Simulation summary

According to B2GP-PLYP-D3(BJ)//ωB97X-D3(BJ), the gas-phase dissociative electron attachment e⁻ + Ru(C4H6)(CO)2 → Ru(C4H6)(CO)⁻ + CO (ligand: butadiene) (remark: not checked against measurements) has a thermochemical threshold energy at 0 K of 1.08 eV.

At the r2SCAN+rVV10 level, the reaction O-H* + WCl5 → O-WCl4* + HCl on methylated amorphous SiO2 with 2.8 Si-CH3/nm² and 1.4 OH/nm² (model of SiOCH) (A = 1.45 nm² per cell) (remark: not checked against measurements; one patch of a glass that a learned potential made; the slab may have a lower form) shows a reaction energy (from the separated reactants to the adsorbed products) of -0.63 eV, a reaction energy (from the separated reactants to the separated products) of -0.43 eV and a desorption energy of the gaseous product of 0.20 eV.

At the ωB97M-V/SMD//B3LYP-D4 level, TS1 for Si–O cleavage by H2SO4 in the SiO2 cluster model Si(OSiH3)2F-OSiH3 in aqueous solution (3 further explicit waters, etchant at 1 mol/L, its parts already together, associative path; at this point: Si-O forms) shows a Si-O Wiberg bond order (bond to the leaving group) of 0.70, an intrinsic atomic orbital charge on the central Si of 1.93 e, an intrinsic atomic orbital charge on the leaving O of -1.00 e and a Si-O Wiberg bond order (forming bond) of 0.24.

According to HSE06 hybrid DFT, interstitial Na in ZnInGaO4 in R3m (with the pure elements as reservoirs) (remark: a lower state may be missing; not checked against measurements) has a formation energy with Fermi level in mid gap of -0.61 eV, a most stable charge with Fermi level in mid gap of 1 e and a formation energy with Fermi level at valence band top (charge +1) of -2.14 eV.

At the rev-vdW-DF2 on r2SCAN+rVV10 geometries level, single Cs adatom on freestanding single-layer h-BN with an B-centred tetravacancy (central B and its three neighbours removed) (remark: the same calculation in r2SCAN+rVV10 missed its lab check) shows a binding energy (at its deepest site, against the free atom, positive if bound) of 0.88 eV, an energy relative to the free atom (at the transition state for passing through) of 5.93 eV, an energy relative to an adatom on the pristine sheet (at its deepest site) of -0.58 eV and an energy relative to an adatom on the pristine sheet (at the transition state for passing through) of 6.23 eV.

According to r2SCAN+rVV10, the SnS2/Ga2Se3 heterobilayer with polar α-In2Se3-type Ga2Se3 (1×1 on 1×1 unit cells, mismatch taken up by the polar layer, its dipole directed away from SnS2, which is on the side with sixfold coordination) (remark: not checked against measurements) has a valence band maximum relative to the vacuum above (at 0.24 of the way from Γ to M) of -6.118 eV, a share of the valence band maximum on layer 1 from the bottom of 100 %, a share of the valence band maximum on layer 2 from the bottom of 0.00 %, a conduction band minimum relative to the vacuum above (at M) of -5.166 eV, a share of the conduction band minimum on layer 1 from the bottom of 6 % and a share of the conduction band minimum on layer 2 from the bottom of 94 %.

According to HSE06 on r2SCAN+rVV10 geometries, polar orthorhombic ZrO2 (space group 29) with cation-site Al at 6.25% and compensating O vacancies on 1.56% of the O sublattice (biaxially strained (0%) (001) film, single Zr30Al2O63 SQS, coherent polarization reversal by exchange of the polar and nonpolar spacer layers) has a calculated band gap (at the transition state) of 5.1 eV.

At the r2SCAN+rVV10 level, the reaction Zn* + 2 F* + 2 pyridine(g) → Zn vacancy + ZnF2(py)2(g) (py = pyridine) at a top Zn atom (originally bonded to 5 F) on (110) ZnF2 (surface area of 1.65 nm² per cell) (remark: not checked against measurements) shows an overall reaction energy per atom removed of 1.84 eV.

At the rev-vdW-DF2 level, the decomposition of adsorbed CH3CC to adsorbed CH2CC and adsorbed H on the silicon-terminated (10-11) face of hexagonal MoSi2 (remark: this method missed its lab check) shows an activation barrier from the adsorbed reactant of 1.43 eV.

According to DLPNO-CCSD(T)/CBS//B3LYP-D4 plus ωB97M-V/SMD solvation, the Si–N bond-breaking reaction between HF and Si(NH2)2F-NHSiH3 (silicon nitride in the cluster approximation) under aqueous conditions (extra explicit waters: 3, etchant: 1 M, mechanism: associative) (remark: this method missed its lab check; probably overstates the barrier, as another protonated group would leave first; another path, with a much lower barrier, may be taken instead; ωB97M-V's Si-N barriers are far below those from measured etch rates) has a Gibbs energy barrier at 25 °C (largest rise from the reactants or any minimum reached first) of 64.4 kJ/mol and a log10 of the Eyring rate per bond in s⁻¹ (25 °C, 1 mol/L of etchant) of 1.5.

At the LAK + Boltzmann transport with a constant mean free path level, NbNiP2 in Pnma (r2SCAN structure, axes b < a < c) (remark: not checked against measurements) shows a transverse orbital magnetoresistance Δρ/ρ (averaged over three axes, with field times mean free path at 100 T nm) of 2.3 %, a transverse orbital magnetoresistance Δρ/ρ (averaged over three axes, with field times mean free path at 1000 T nm) of 60 %, a longitudinal orbital magnetoresistance Δρ/ρ (averaged over three axes, with field times mean free path at 100 T nm) of 0.88 % and a longitudinal orbital magnetoresistance Δρ/ρ (averaged over three axes, with field times mean free path at 1000 T nm) of 20 %.

According to transition-state theory on HSE06-D3(BJ)//r2SCAN+rVV10, the reaction [C2H5O]* + Mo(PhEt)2 → [C2H5O]Mo(PhEt)* + PhEt (Mo(PhEt)2 = bis(ethylbenzene)molybdenum) at a full inhibitor layer of ethanol (bound by EtOH + OH* → C2H5O* + H2O; 5.4 per nm²) on amorphous Al2O3 with 7.2×10¹⁴ OH/cm² (in-plane cell area 1.11 nm², pressure of the gas 10 Pa) (remark: not checked against measurements; an unconfirmed saddle; one patch of a glass that a learned potential made; the slab has a lower form; with estimated vibrations) has a log10 of the reaction probability per collision (250 °C) of -28.7.

According to r2SCAN ΔSCF on r2SCAN+rVV10 geometries, an O atom (in ClMoO2; bonded to Mo) of the adsorbed product of the step O-H* + MoO2Cl2 → O-MoO2Cl* + HCl on a-HfO2 with OH coverage of 6.7 nm⁻² (0.84 nm⁻² coverage) (remark: not checked against measurements; one small patch, and a learned potential made the glass; the product may have lower forms) has a core-level O 1s binding-energy shift (relative to O bonded to Mo in gaseous MoO2Cl2) of -3.05 eV, an initial-state part of the O 1s shift (relative to O bonded to Mo in gaseous MoO2Cl2) of -1.76 eV and a final-state (screening) part of the O 1s shift (relative to O bonded to Mo in gaseous MoO2Cl2) of -1.29 eV.

According to B2GP-PLYP-D3(BJ)//ωB97X-D3(BJ), gaseous CrCl3⁺ (triplet, cation of: chromium trichloride) (remark: the singlet is spin-contaminated, so the true gap is probably about twice this; spin-contaminated) has an electronic energy of the singlet relative to the triplet of 0.32 eV.

At the r2SCAN meta-GGA level, tantalum replacing gold at the intrinsic stacking fault on the (111) plane in gold (Au) in No. 225 shows a Bader charge of Ta (on the site nearest the fault plane) of 1.73 e, a distance from Ta to its nearest atom (on the site nearest the fault plane) of 2.87 Å, a Bader charge of Ta (far from the fault) of 1.72 e, a distance from Ta to its nearest atom (far from the fault) of 2.869 Å and a relaxation volume (far from the fault) of 0.0 Å³.

According to HSE06 + transition-state theory with a kT/h prefactor, a Si dangling bond (three Si back-bonds) near the interface of SiO2 on Si0.75Ge0.25(001) coherently strained to Si (0.8 Å into the Si0.75Ge0.25 from interface 2, total charge +1, reaction: Si-H + H on an anion → bare Si + H2) (remark: one path at one site in one model; the H2 is bound to the site; this method missed its lab check) has a log10 of the zero-point-corrected reverse rate per second (at 125 °C) of 9.6 and a log10 of the zero-point-corrected reverse rate per second (at 400 °C) of 11.2.

At the PBE0-D3(BJ)/SMD//B3LYP-D4 with no outer waters level, the aqueous conversion of [Cu(C2H6O7P2)(H2O)]⁻ (distorted T-shaped, singlet, ligand bound by 2 phosphoryl O, protonated at alcohol O and phosphoryl O ×2) to [Cu(C2H6O7P2)(H2O)2]⁻ (T-shaped, singlet, ligand bound by 1 phosphoryl O, protonated at alcohol O and phosphoryl O ×2) (balanced by liquid water; ligand, in any protonation state: 1-hydroxyethane-1,1-diphosphonate) (remark: not checked against measurements) shows a standard Gibbs energy change at 25 °C of 11.3 kJ/mol.

At the PW6B95-D3(BJ)//ωB97X-D3(BJ) level, the product complex of the gas-phase reaction Hf(CH3O)(MeCp)2(CH3) + SiH(NH2)3 → HfH(CH3O)(MeCp)2 + Si(CH3)(NH2)3 (singlet; second reactant: a molecular model of a hydride on nitride; surface modeled: silicon nitride) (remark: not checked against measurements) shows an enthalpy at 298 K relative to the separated reactants of -53.2 kJ/mol.

According to r2SCAN+rVV10, the reaction O-H* + MoO2Cl2 → O-MoO2Cl* + HCl (first ligand exchange) on AlN(10-10), with one OH on each top Al and one H on each top N (0.93 nm² cell) (remark: not checked against measurements) has an adsorption energy before reaction (negative if bound) of -1.59 eV, a reaction energy (from the separated reactants to the separated products) of -0.47 eV, a reaction energy (from the separated reactants to the separated products, at the best site found) of -0.52 eV, a reaction energy (from the separated reactants to the adsorbed products, before desorption) of -0.78 eV and a desorption energy of the gaseous product of 0.32 eV.

At the DFT-LDA level, Hf-substituted rutile TiO2 (1 Hf_Ti per 8-f.u. cell) ((110)-oriented film, in-plane lattice fixed to that of MoO2, space group Cm (No. 8), axes as in undistorted rutile, chosen so that a ≤ b) (remark: not checked against measurements; for one orientation of the dopants; the cell is polar, so this may be a frozen ferroelectric's response; undoped rutile TiO2 comes out much too soft; includes local shifts around the defects) shows an ionic polarization from formal charges of 5.3 μC/cm².

At the r2SCAN+rVV10 level, BF3 on Ru(0001)-(1×1)-H with H in fcc hollow sites (coverage 0.99 × 10¹⁴ cm⁻², molecular state) shows a deformation energy of the surface of 0.00 eV, a deformation energy of the adsorbate of 0.00 eV, an interaction energy of the deformed adsorbate and surface of -0.26 eV, a nonlocal dispersion term of the adsorption energy of -0.18 eV, a zero-point energy change on adsorption of 0.01 eV and a highest harmonic wavenumber of the adsorbate of 1443 cm-1.

According to HSE06 hybrid DFT, Co_Te in free-standing monolayer 2H-MoTe2 (remark: a hybrid suits the metal reservoir poorly; a lower bound, as the guest's own compounds aren't counted; not checked against measurements) has a formation energy when neutral (Mo-rich, with Co from hcp Co) of 2.20 eV and a formation energy when neutral (Te-rich, with Co from hcp Co) of 2.70 eV.

At the scalar-relativistic r2SCAN level, an isolated pair of neutral Rb and Re atoms (lowest electronic state found, spin-unrestricted) shows an expectation value of S² (0.35 Å apart) of 2.04, an expectation value of S² (0.4 Å apart) of 0.00, an expectation value of S² (0.45 Å apart) of 0.00, an expectation value of S² (0.5 Å apart) of 0.00, an expectation value of S² (0.6 Å apart) of 0.00 and an expectation value of S² (0.7 Å apart) of 0.00.

At the HSE06 (relaxed in HSE06) level, nitrogen incorporated in place of oxygen in an amorphous oxide of In, Ga and Zn in the atomic ratio 1:1:2 (O site, defect-free cell: d(O–In) = 2.04, 2.17 Å, d(O–Zn) = 2.07, 2.10 Å) (remark: a learned potential made the glass; not checked against measurements, and a related check on crystals missed; one site in one model) shows a transition level below conduction band (+1/0) of 0.63 eV, a transition level below conduction band (0/-1) of 1.04 eV, a transition level above valence band (+1/-1) of 1.73 eV, a transition level above valence band (+1/0) of 1.93 eV and a transition level above valence band (0/-1) of 1.52 eV.